Computed values

## Nb in Im-3m, no. 229, Be_i
optB86b-vdW on r2SCAN geometries results
remark: not checked against measurements
solution energy of Be relative to bulk Be: 2.17 eV

## TaSi2 in P6_222, no. 180, free-standing [2-1-10] NW (diameter 0.59 nm), modeled as a periodic Ta3Si6 cell of 9 atoms
PBEsol on rescaled r2SCAN geometries results
remark: this method missed its lab check on elements' work functions; partly reconstructed from the ideal cut
Φ: 4.40 eV

## HfC in Fm-3m, no. 225, Ga_Hf, chemical-potential range limited by precipitation of the pure elements or by vacancies forming spontaneously, without other compounds as competing phases
optB86b-vdW on r2SCAN geometries results
remark: not checked against measurements
defect formation energy of dissolved Ga, Hf-rich chemical potentials, bulk Ga reference: 5.25 eV
defect formation energy of dissolved Ga, C-rich chemical potentials, bulk Ga reference: 3.83 eV

## regular Si–O bond near the interface in a HfO2/SiO2/Si(110) stack, 1.0 Å into the amorphous SiO2 from interface 1, the upper (110) face of Si against SiO2, total charge 0, reaction: among the atoms of Si-O + HF, a step that breaks O-H and F-H and forms O-H, Si-F, O-Hf and Si-F
RPBE results
remark: one path at one site in one model; a more direct path may be much lower; not checked against measurements
barrier for the forward reaction: 0.87 eV
barrier height for the reverse reaction: 0.40 eV